Simulation summary

Ba$_8$MgNi$_7$F$_{32}$ (P1, no. 1); r²SCAN+U; K$_0$: 62 GPa